DFT results

[r2SCAN molecular dynamics] bare Pt(111), one impact of a neutral 4 eV Xe atom, incident at 45° from the normal, on a line that passes 1.40 Å from Pt at the top and 1.12 Å from Pt at the top, slab at 0 K, depths below the host's highest atom, negative above it (remark: one trajectory, not a mean): projectile kinetic energy at 1.3 fs = 4.06 eV, projectile kinetic energy at 27.2 fs = 4.09 eV, projectile kinetic energy at 53.7 fs = 4.11 eV, projectile kinetic energy at 80.2 fs = 4.01 eV, projectile kinetic energy at 107.4 fs = 3.59 eV, projectile kinetic energy at 136.8 fs = 2.65 eV
[r2SCAN molecular dynamics] clean W(100), one impact of a neutral 25 eV He atom, incidence ⊥ surface, top-layer W 1.18 Å off the incident axis, another W 1.37 Å off it at depth 1.5 Å, slab T = 0 K, depth from the top host atom (+ below, − above) (remark: one trajectory, not a mean): projectile kinetic energy at 0.4 fs = 24.97 eV, projectile kinetic energy at 2.2 fs = 24.88 eV, projectile kinetic energy at 4.1 fs = 24.67 eV, projectile kinetic energy at 6 fs = 23.99 eV, projectile kinetic energy at 8 fs = 20.53 eV, projectile kinetic energy at 10.1 fs = 18.68 eV